{"formula": "monoclinic Sc4SnS8", "sg": "C2/m, monoclinic", "xc": "r²SCAN", "theoretical density [g/cm³]": 3.16, "formation energy ΔE_cp relative to the most competing phases [meV/atom]": 35}
{"formula": "Be12GeB6", "sg": "P1", "xc": "r²SCAN", "theoretical density [g/cm³]": 2.68, "formation energy ΔE_cp relative to the most competing phases [meV/atom]": 74, "cohesive energy [eV/atom]": 4.54, "density of states at the Fermi level [per eV per atom]": 0.10}
{"formula": "orthorhombic V2SiO5", "sg": "Fddd, orthorhombic", "xc": "r²SCAN", "theoretical density [g/cm³]": 3.91, "formation energy ΔE_cp relative to the most competing phases [meV/atom]": 6, "cohesive energy [eV/atom]": 6.31}
{"formula": "monoclinic KVMoO6", "sg": "Cm, monoclinic", "xc": "r²SCAN+rVV10", "theoretical density [g/cm³]": 4.05, "cohesive energy [eV/atom]": 5.51}
{"formula": "tetragonal SnGeSi2", "sg": "I-42d, tetragonal", "xc": "r²SCAN", "theoretical density [g/cm³]": 4.26, "formation energy ΔE_cp relative to the most competing phases [meV/atom]": 100, "cohesive energy [eV/atom]": 4.01}
{"formula": "orthorhombic Mg2Sc4Zr3N9", "sg": "Immm, orthorhombic", "xc": "r²SCAN", "theoretical density [g/cm³]": 5.06, "formation energy ΔE_cp relative to the most competing phases [meV/atom]": 4, "cohesive energy [eV/atom]": 6.35, "density of states at the Fermi level [per eV per atom]": 0.09}
{"formula": "tetragonal Mg3VO4", "sg": "I4/mmm, tetragonal", "xc": "r²SCAN+U", "theoretical density [g/cm³]": 4.09, "formation energy ΔE_cp relative to the most competing phases [meV/atom]": 15}
{"formula": "Al4Ti3B4O18", "sg": "P21/c", "case": "no spin", "xc": "r²SCAN+U", "theoretical density [g/cm³]": 3.74}
{"formula": "FeRuSi3", "sg": "P21/c", "xc": "r²SCAN", "theoretical density [g/cm³]": 6.32, "formation energy ΔE_cp relative to the most competing phases [meV/atom]": 56, "cohesive energy [eV/atom]": 5.39}
{"formula": "orthorhombic Gd2Fe3Ni7", "sg": "Cmmm, orthorhombic", "xc": "r²SCAN", "theoretical density [g/cm³]": 8.84, "formation energy ΔE_cp relative to the most competing phases [meV/atom]": 30, "cohesive energy [eV/atom]": 4.77, "density of states at the Fermi level [per eV per atom]": 0.75}
{"formula": "CsSnSb", "sg": "Pnma", "xc": "r²SCAN", "theoretical density [g/cm³]": 4.38, "formation energy ΔE_cp relative to the most competing phases [meV/atom]": 30, "cohesive energy [eV/atom]": 2.58}
{"formula": "orthorhombic Rb4Cu2HgO4", "sg": "Pmna, orthorhombic", "xc": "r²SCAN+U", "theoretical density [g/cm³]": 4.85, "formation energy ΔE_cp relative to the most competing phases [meV/atom]": 52}